According to SevenNet-0 (machine-learned potential), Sc5AlN6 in C2/m has an isotropic shear modulus μ (Hill approximation) of 110.1 GPa and a VRH-averaged elastic modulus E of 278.2 GPa.
At the DFT (PBE) level, Ba2TiSnO6 in P4/mmm, #123 shows a V/N of 13.9 Å³/atom.
According to DFT (PBEsol), cubic AlAs (pressurized to 3 GPa) has an orientationally averaged effective hole mass (harmonic average) of 0.246 mₑ.
At the DFT (PBE) level, NaScSTe in R3m, #160 (R3m configuration, 33% heteroatomic pairs) shows a V/N of 24.6 Å³/atom.